First-principles data

the gas-phase ion-pair formation e⁻ + NiH(acac) → Ni(acac)⁺ + H⁻ + e⁻, acac: acetylacetonato / ωB97M-V//ωB97X-D3(BJ) (remark: not checked against measurements) / thermodynamic threshold (T = 0 K): 8.85 eV
gas-phase dissociative ionization e⁻ + Mg(NMe2)(OH) → Mg(NMe2) + OH⁺ + 2 e⁻ / ωB97M-V//ωB97X-D3(BJ) (remark: not checked against measurements) / thermodynamic threshold (T = 0 K): 17.69 eV
gas-phase reaction e + MoO2S → MoO2 + S⁺ + 2e / PBE0-D3(BJ)//ωB97X-D3(BJ) (remark: not checked against measurements) / thermodynamic threshold (T = 0 K): 14.54 eV
gas-phase dissociative electron attachment e⁻ + Ti(NH2)2(NMe2) → Ti(NH2)2 + NMe2⁻ / r2SCAN-D4//ωB97X-D3(BJ) (remark: not checked against measurements) / thermodynamic threshold (T = 0 K): 3.11 eV
dissociative electron attachment to gas-phase SiCl3(O2CH) producing SiCl3⁻ and O2CH / B2GP-PLYP-D3(BJ)//ωB97X-D3(BJ) (remark: not checked against measurements) / thermodynamic threshold (T = 0 K): 2.30 eV
gas-phase dissociative ionization e⁻ + CH2=CHCN → C2H3 + CN⁺ + 2 e⁻, parent molecule: acrylonitrile / B2GP-PLYP-D3(BJ)//ωB97X-D3(BJ) (remark: this method's mean absolute error is over its lab check's limit) / thermodynamic threshold (T = 0 K): 19.84 eV
gas-phase dissociative electron attachment e⁻ + AlH2(OMe) → AlH(OMe)⁻ + H / CCSD(T)//ωB97X-D3(BJ) (remark: not checked against measurements) / thermodynamic threshold (T = 0 K): 2.42 eV
gas-phase ion-pair formation e⁻ + GeMe2F2 → GeMeF2⁻ + CH3⁺ + e⁻ / B2GP-PLYP-D3(BJ)//ωB97X-D3(BJ) (remark: not checked against measurements) / thermodynamic threshold (T = 0 K): 10.80 eV